Calculated properties

Within r2SCAN, yttrium oxyselenide (space group P-3m1) is found to have a mean phonon frequency (Y) of 183 cm-1, a mean phonon frequency (O) of 400 cm-1 and a mean phonon frequency (Se) of 152 cm-1.

Within r2SCAN+rVV10 and r2SCAN, K6HgSe4 (space group P6_3mc) is found to have a strongest infrared line of 126 cm-1, a strongest infrared line's intensity of 312 km/mol, a total infrared intensity of 1203 km/mol and a highest polar longitudinal frequency of 190 cm-1.

Holes in Ta3B2 (space group P4/mbm) was studied in r2SCAN with spin–orbit coupling (remark: The undoped crystal's own electrons and holes change the coefficient by 10 μV/K or more up to 10²¹ per cm³ at 300 K, up to 10²¹ at 600 K and up to 10²¹ at 900 K, and the second set's often at heavier doping and lower temperature too. Those values hang on the overlap, and on giving electrons and holes the same relaxation time. r2SCAN can close a real gap), where its Seebeck coefficient at 600 K (doping 1e+18 per cm³) equals 10 μV/K, its Seebeck coefficient at 600 K (doping 1e+19 per cm³) equals 10 μV/K, its Seebeck coefficient at 600 K (doping 1e+20 per cm³) equals 10 μV/K and its Seebeck coefficient at 600 K (doping 1e+21 per cm³) equals 9 μV/K.

N-type conduction in ScIn3S6 (space group R3) was studied in HSE06 with spin–orbit coupling, where its highest power factor over relaxation time (300 K) equals 5.1 ×10¹⁰ W/(m K² s), its highest power factor over relaxation time (600 K) equals 13 ×10¹⁰ W/(m K² s) and its highest power factor over relaxation time (900 K) equals 22 ×10¹⁰ W/(m K² s).